crystal  space group  system  theory  isotropic ¹⁷O hyperfine coupling a [MHz]  axial ¹⁷O hyperfine coupling b (A∥ = a + 2b) [MHz]  quadrupole coupling eQVzz/h of ¹⁷O [MHz]  field-gradient asymmetry η  net spin on the atom (in its Voronoi cell) [electrons]  net s spin on the atom (in its PAW sphere) [electrons]
alpha-quartz SiO2  P3221  N on O's site next to interstitial F, charge +1, spin 1/2, about C1 symmetry, nucleus: O with 2 Si at 1.58 to 1.64 Å, 2.63 Å from the atom with the most spin  HSE06  -4.87  -3.89  -4.87  0.29  0.020  0.001